DFT-r2SCAN run on CaN16Tb3Y12 (Im-3m) finished: heat of formation = -1.87 eV atom⁻¹
r2SCAN+rVV10 run on ordered K1.5Li2.5Bi (P-3m1), (0001)-oriented surface finished: work function = 2.04 eV
DFT-r2SCAN run on C26Ti21Y6 (Fm-3m) finished: bulk modulus B = 207 GPa
DFT-r2SCAN run on NbO3Ti (R-3), (0001)-oriented surface finished: γ_surf = 0.99 J/m^2
the study of adsorption in HSE06 (starting from r2SCAN's structures) run on CuGaGeS4 (I-4), (001)-oriented surface, slab: large finished: CO adsorption energy (HSE06) = -0.71 eV
DFT-r2SCAN run on Zr3SiB5 (P-3m1) finished: heat of formation = -0.89 eV atom⁻¹
rev-vdW-DF2 run on Pd2Te6W (P-31m) finished: calculated density = 8.36 g/cm³, formation energy with respect to competing phases = 164 meV/atom, Fermi-level density of states = 0.81 per eV per atom
DFT-r2SCAN run on Al7As13BiGa7 (R3), (10-14)-oriented surface finished: γ_surf = 0.86 J/m^2
DFT-PBEsol run on B3PdSc (P-6m2) finished: calculated density = 6.08 g/cm³, formation energy with respect to competing phases = 96 meV/atom, Fermi-level density of states = 0.43 per eV per atom
r2SCAN+D4 run on GaIrTe4 (P2/m) finished: cell volume per atom = 25.3 Å³ per atom
r2SCAN+rVV10 run on HfMo6S14I4Br2Cl6 (C2/m) finished: magnetic moment per atom = 0.00 μB per atom
r2SCAN+rVV10 run on AsFO2 (Cc) finished: bulk modulus B = 64 GPa
DFT-r2SCAN run on Cd2HgO4Zn (Pc), neutral v_Cd, Cd-rich finished: E_f = 4.95 eV
DFT-r2SCAN run on As2Nb7S14 (P21) finished: calculated density = 4.64 g/cm³, formation energy with respect to competing phases = 32 meV/atom, atomisation energy per atom = 5.08 eV atom⁻¹, Fermi-level density of states = 0.17 per eV per atom
r2SCAN+U+rVV10 run on Co5O14Si2Ta2 (P-1) finished: shear modulus of elasticity = 44 GPa, tensile modulus = 113 GPa
DFT-r2SCAN run on BeSe2Zn (Pm) finished: cell volume per atom = 19.9 Å³ per atom
DFT-r2SCAN run on CTa2 (P63mc), (10-12)-oriented surface finished: γ_surf = 3.24 J/m^2
DFT-HSE06 run on As3LiO8 (P21/c) finished: computed minimum direct energy gap = 3.11 eV, computed SOC-corrected band gap = 3.11 eV
DFT-r2SCAN run on KNO2Zr2 (P63mc) finished: magnetic moment per atom = 0.00 μB per atom
r2SCAN+rVV10 run on Ca2IrSi (R3m) finished: shear modulus of elasticity = 14 GPa, tensile modulus = 38 GPa
revTPSS run on HfNTe (P4/nmm) finished: heat of formation = -1.05 eV atom⁻¹
DFT-r2SCAN run on defect chalcopyrite Al2HgS4, (100)-oriented surface finished: VBM depth below vacuum = 6.68 eV
DFT-r2SCAN run on Re23OsAl24Si24H (P1), no spin finished: cell volume per atom = 13.4 Å³ per atom
DFT-PBEsol run on Al3Ti2 (C2/m) finished: bulk modulus B = 116 GPa